* In₂STe, ultrathin sheet: PBEsol (remark: doubtful: it includes the strain energy of another functional's geometry) energy of mixing from InS and InTe as such sheets 5.409 meV/atom